[r2SCAN+rVV10 and r2SCAN] calcium zinc antimonide Ca₂ZnSb₂ in Cmc2₁ (remark: signs depend on the cell's orientation): piezoelectric stress coefficient e15 = -0.03 C/m2, piezoelectric stress coefficient e24 = -0.20 C/m2, piezoelectric stress coefficient e31 = -0.21 C/m2, piezoelectric stress coefficient e32 = -0.65 C/m2, piezoelectric stress coefficient e33 = 1.38 C/m2
[DFT (r2SCAN)] Cu₂GaBS₄ in I-4 (remark: signs depend on the cell's orientation): piezoelectric stress coefficient e14 = -0.10 C/m2, piezoelectric stress coefficient e15 = -0.01 C/m2, piezoelectric stress coefficient e31 = -0.09 C/m2, piezoelectric stress coefficient e36 = 0.00 C/m2
[DFT (r2SCAN)] KGe₃TaO₉ in P-6c2 (remark: signs depend on the cell's orientation): piezoelectric stress coefficient e22 = -0.06 C/m2
[DFT (r2SCAN)] bismuth titanate in Cc (remark: signs depend on the cell's orientation): piezoelectric stress coefficient e11 = -2.58 C/m2, piezoelectric stress coefficient e12 = -0.25 C/m2, piezoelectric stress coefficient e13 = -0.21 C/m2, piezoelectric stress coefficient e15 = 0.21 C/m2, piezoelectric stress coefficient e24 = 5.94 C/m2, piezoelectric stress coefficient e26 = -1.25 C/m2
[DFT (r2SCAN)] LaYO2Te in I4mm (remark: signs depend on the cell's orientation): piezoelectric stress coefficient e15 = 0.92 C/m2, piezoelectric stress coefficient e31 = 0.30 C/m2, piezoelectric stress coefficient e33 = -0.02 C/m2
[DFT (r2SCAN)] zinc-blende beryllium polonide (remark: signs depend on the cell's orientation): piezoelectric stress coefficient e14 = -0.31 C/m2
[DFT (r2SCAN)] strontium niobium oxide Sr₆Nb₂O₁₁ in P1 (remark: signs depend on the cell's orientation): piezoelectric stress coefficient e31 = -0.02 C/m2, piezoelectric stress coefficient e32 = 0.03 C/m2, piezoelectric stress coefficient e33 = -0.03 C/m2, piezoelectric stress coefficient e34 = 0.02 C/m2, piezoelectric stress coefficient e35 = 0.04 C/m2, piezoelectric stress coefficient e36 = -0.03 C/m2
[r2SCAN+rVV10 and r2SCAN] indium selenide InSe₃ in P1 (remark: signs depend on the cell's orientation): piezoelectric stress coefficient e11 = 0.34 C/m2, piezoelectric stress coefficient e12 = -0.07 C/m2, piezoelectric stress coefficient e13 = -0.17 C/m2, piezoelectric stress coefficient e14 = -0.11 C/m2, piezoelectric stress coefficient e15 = -0.08 C/m2, piezoelectric stress coefficient e16 = -0.04 C/m2
[DFT (r2SCAN)] Ca2Ga2SiO6(OH)2 in I-42m (remark: signs depend on the cell's orientation): piezoelectric stress coefficient e14 = -0.21 C/m2, piezoelectric stress coefficient e36 = -0.09 C/m2
[r2SCAN+rVV10 and r2SCAN] rhombohedral ZnIn2S4 in R3m (remark: signs depend on the cell's orientation): piezoelectric stress coefficient e15 = 0.04 C/m2, piezoelectric stress coefficient e22 = 0.01 C/m2, piezoelectric stress coefficient e31 = 0.34 C/m2, piezoelectric stress coefficient e33 = 1.09 C/m2
[r2SCAN and HSE06] ScRuSbO₆ in P4₂nm (remark: signs depend on the cell's orientation): piezoelectric stress coefficient e15 = 0.21 C/m2, piezoelectric stress coefficient e31 = 0.40 C/m2, piezoelectric stress coefficient e33 = -0.23 C/m2
[r2SCAN+rVV10 and r2SCAN] Ag2AsPS4 in P1 (remark: signs depend on the cell's orientation): piezoelectric stress coefficient e11 = -0.29 C/m2, piezoelectric stress coefficient e12 = -0.03 C/m2, piezoelectric stress coefficient e13 = -0.08 C/m2, piezoelectric stress coefficient e14 = 0.00 C/m2, piezoelectric stress coefficient e15 = 0.02 C/m2, piezoelectric stress coefficient e16 = 0.00 C/m2
[r2SCAN+rVV10 and r2SCAN] C₆H₁₅NO₈ in P2₁ (remark: signs depend on the cell's orientation): piezoelectric stress coefficient e14 = -0.05 C/m2, piezoelectric stress coefficient e16 = 0.03 C/m2, piezoelectric stress coefficient e21 = 0.13 C/m2, piezoelectric stress coefficient e22 = 0.73 C/m2, piezoelectric stress coefficient e23 = 0.19 C/m2, piezoelectric stress coefficient e25 = -0.02 C/m2
[DFT (r2SCAN)] BaSr3Sn2 in Pmc21 (remark: signs depend on the cell's orientation): piezoelectric stress coefficient e15 = 0.15 C/m2, piezoelectric stress coefficient e24 = -0.07 C/m2, piezoelectric stress coefficient e31 = 0.03 C/m2, piezoelectric stress coefficient e32 = -0.11 C/m2, piezoelectric stress coefficient e33 = 0.14 C/m2
[r2SCAN+rVV10 and r2SCAN] Ba₄As₂S in I-42d (remark: signs depend on the cell's orientation): piezoelectric stress coefficient e14 = 0.01 C/m2, piezoelectric stress coefficient e36 = 0.27 C/m2
[DFT (r2SCAN)] Cu₂C₅NH₄SCl in Pc (remark: signs depend on the cell's orientation): piezoelectric stress coefficient e11 = 0.32 C/m2, piezoelectric stress coefficient e12 = -0.17 C/m2, piezoelectric stress coefficient e13 = 0.09 C/m2, piezoelectric stress coefficient e15 = 0.02 C/m2, piezoelectric stress coefficient e24 = 0.01 C/m2, piezoelectric stress coefficient e26 = -0.01 C/m2
[DFT (r2SCAN)] half-Heusler TbPtSb (remark: signs depend on the cell's orientation): piezoelectric stress coefficient e14 = 0.33 C/m2
[r2SCAN+U and HSE06] manganese(II) hexafluoroarsenate in I-42d (remark: signs depend on the cell's orientation): piezoelectric stress coefficient e14 = 0.02 C/m2, piezoelectric stress coefficient e36 = -0.03 C/m2
[r2SCAN+rVV10 and r2SCAN] BaSr₃Sb₂O in I4mm (remark: signs depend on the cell's orientation): piezoelectric stress coefficient e15 = 0.12 C/m2, piezoelectric stress coefficient e31 = 0.13 C/m2, piezoelectric stress coefficient e33 = -1.00 C/m2
[DFT (r2SCAN)] Cu6SnWSe8 in F-43m (remark: signs depend on the cell's orientation): piezoelectric stress coefficient e14 = -0.03 C/m2
[DFT (r2SCAN)] KPrP₄O₁₂ in P2₁ (remark: signs depend on the cell's orientation): piezoelectric stress coefficient e14 = -0.11 C/m2, piezoelectric stress coefficient e16 = 0.04 C/m2, piezoelectric stress coefficient e21 = -0.13 C/m2, piezoelectric stress coefficient e22 = -0.33 C/m2, piezoelectric stress coefficient e23 = 0.03 C/m2, piezoelectric stress coefficient e25 = -0.12 C/m2
[DFT (r2SCAN)] Li₆PS₅I in Cc (remark: signs depend on the cell's orientation): piezoelectric stress coefficient e11 = 0.24 C/m2, piezoelectric stress coefficient e12 = -0.21 C/m2, piezoelectric stress coefficient e13 = -0.07 C/m2, piezoelectric stress coefficient e15 = 0.11 C/m2, piezoelectric stress coefficient e24 = 0.18 C/m2, piezoelectric stress coefficient e26 = -0.23 C/m2
[r2SCAN+U and HSE06] CaLaFeSnO6 in Pc (remark: signs depend on the cell's orientation): piezoelectric stress coefficient e11 = 0.12 C/m2, piezoelectric stress coefficient e12 = -0.28 C/m2, piezoelectric stress coefficient e13 = -0.07 C/m2, piezoelectric stress coefficient e15 = -0.10 C/m2, piezoelectric stress coefficient e24 = 0.07 C/m2, piezoelectric stress coefficient e26 = -0.06 C/m2
[DFT (r2SCAN)] RbPbIO₆ in P6₃22 (remark: signs depend on the cell's orientation): piezoelectric stress coefficient e14 = 0.00 C/m2